Simulation summary

PBE run on FeRuZnGe in I4/mmm (remark: doubtful: the cell and its end members may not have kept one structure) finished: alloy formation enthalpy from the P4/mmm parent compounds Ru2ZnGe and Fe2ZnGe = 0.469 meV/atom